MgPd4GaAl2 intermetallic in R-3m by r2SCAN meta-GGA → wavelength of the dip in reflectivity 480 nm, R_min at the reflectivity dip 27 %
VNi2Ru intermetallic in P4/mmm by r2SCAN meta-GGA → wavelength of the dip in reflectivity 480 nm, R_min at the reflectivity dip 66 %